At the LDA on r²SCAN+rVV10 geometries level, a shorted capacitor of monoclinic (P21/c) Hf0.5Zr0.5O2 (001) between Mo(110) electrodes (8 cation planes thick, ordered alloy, clamped to the polar phase's lattice, twofold axis a along the polar phase's long axis, bcc Mo strained to fit the film, abrupt single-domain model) (remark: not checked against measurements) shows an energy relative to the same capacitor with a polar film of -11 meV per formula unit and a part of the energy relative to the polar capacitor that comes from the two interfaces and the field of 0.29 J/m².

According to LDA on r²SCAN+rVV10 geometries, a shorted capacitor of tetragonal (P42/nmc) Hf0.5Zr0.5O2 (100) between Ti-ended TiN(111) electrodes (8 cation planes thick, ordered alloy, clamped to the polar phase's lattice, pseudocubic indices, fourfold axis in the plane along the polar phase's long axis, rock-salt TiN strained to fit the film, abrupt single-domain model) (remark: not checked against measurements; the reference film became distorted at an interface) has an energy relative to the same capacitor with a polar film of 33 meV per formula unit and a part of the energy relative to the polar capacitor that comes from the two interfaces and the field of -0.24 J/m².